Within scalar-relativistic r²SCAN, an isolated pair of neutral Tl atoms (lowest electronic state found, head-on collision, by centre-of-mass energy) (remark: not checked against measurements) is found to have a minimum approach distance at an energy of 300 eV of 1.075 Å, a minimum approach distance at an energy of 1000 eV of 0.814 Å and a minimum approach distance at an energy of 3000 eV of 0.608 Å.

Within scalar-relativistic ωB97M-V, an isolated pair of neutral O and Ar atoms (lowest electronic state found, head-on collision, by centre-of-mass energy) (remark: not checked against measurements) is found to have a minimum approach distance at an energy of 1 eV of 1.990 Å, a minimum approach distance at an energy of 3 eV of 1.409 Å, a minimum approach distance at an energy of 10 eV of 1.153 Å, a minimum approach distance at an energy of 30 eV of 0.956 Å, a minimum approach distance at an energy of 100 eV of 0.748 Å and a minimum approach distance at an energy of 300 eV of 0.555 Å.

Within scalar-relativistic LDA, an isolated neutral Ti–Hf atom pair (lowest electronic state found, head-on collision, by centre-of-mass energy) (remark: not checked against measurements) is found to have a minimum approach distance at an energy of 300 eV of 0.831 Å, a minimum approach distance at an energy of 1000 eV of 0.613 Å and a minimum approach distance at an energy of 3000 eV of 0.4401 Å.

an isolated neutral He–Hg atom pair (lowest electronic state found, head-on collision, by centre-of-mass energy) was studied in scalar-relativistic Hartree-Fock (remark: not checked against measurements), where its minimum approach distance at an energy of 1 eV equals 2.042 Å, its minimum approach distance at an energy of 3 eV equals 1.642 Å, its minimum approach distance at an energy of 10 eV equals 1.260 Å, its minimum approach distance at an energy of 30 eV equals 0.968 Å, its minimum approach distance at an energy of 100 eV equals 0.690 Å and its minimum approach distance at an energy of 300 eV equals 0.4865 Å.

Within scalar-relativistic Hartree-Fock, an isolated pair of neutral N and Zn atoms (lowest electronic state found, head-on collision, by centre-of-mass energy) (remark: not checked against measurements) is found to have a minimum approach distance at an energy of 1000 eV of 0.3759 Å and a minimum approach distance at an energy of 3000 eV of 0.232 Å.

an isolated pair of neutral Tc atoms (lowest electronic state found, head-on collision, by centre-of-mass energy) was studied in scalar-relativistic MP2 (remark: not checked against measurements; far from CCSD(T), as second order isn't enough), where its minimum approach distance at an energy of 30 eV equals 1.306 Å.

an isolated neutral Ca–Tl atom pair (lowest electronic state found, head-on collision, by centre-of-mass energy) was studied in scalar-relativistic CCSD(T) (remark: not checked against measurements), where its minimum approach distance at an energy of 300 eV equals 0.886 Å, its minimum approach distance at an energy of 1000 eV equals 0.643 Å and its minimum approach distance at an energy of 3000 eV equals 0.4523 Å.

an isolated neutral Rb–Ba atom pair (lowest electronic state found, head-on collision, by centre-of-mass energy) was studied in scalar-relativistic MP2 (remark: not checked against measurements), where its minimum approach distance at an energy of 1000 eV equals 0.703 Å.

Within scalar-relativistic Hartree-Fock, an isolated pair of neutral S and Kr atoms (lowest electronic state found, head-on collision, by centre-of-mass energy) (remark: not checked against measurements) is found to have a minimum approach distance at an energy of 1000 eV of 0.525 Å and a minimum approach distance at an energy of 3000 eV of 0.3474 Å.

an isolated neutral O–Mg atom pair (lowest electronic state found, head-on collision, by centre-of-mass energy) was studied in scalar-relativistic CCSD(T) (remark: not checked against measurements), where its minimum approach distance at an energy of 3 eV equals 1.300 Å, its minimum approach distance at an energy of 10 eV equals 1.158 Å, its minimum approach distance at an energy of 30 eV equals 0.961 Å, its minimum approach distance at an energy of 100 eV equals 0.674 Å, its minimum approach distance at an energy of 300 eV equals 0.4763 Å and its minimum approach distance at an energy of 1000 eV equals 0.3029 Å.

Within scalar-relativistic PBE0, an isolated pair of neutral S and Ta atoms (lowest electronic state found, head-on collision, by centre-of-mass energy) (remark: not checked against measurements) is found to have a minimum approach distance at an energy of 1000 eV of 0.577 Å and a minimum approach distance at an energy of 3000 eV of 0.4082 Å.

an isolated neutral Ti–Xe atom pair (lowest electronic state found, head-on collision, by centre-of-mass energy) was studied in scalar-relativistic MP2 (remark: not checked against measurements), where its minimum approach distance at an energy of 1 eV equals 2.570 Å, its minimum approach distance at an energy of 30 eV equals 1.496 Å, its minimum approach distance at an energy of 100 eV equals 1.160 Å, its minimum approach distance at an energy of 300 eV equals 0.879 Å, its minimum approach distance at an energy of 1000 eV equals 0.616 Å and its minimum approach distance at an energy of 3000 eV equals 0.4308 Å.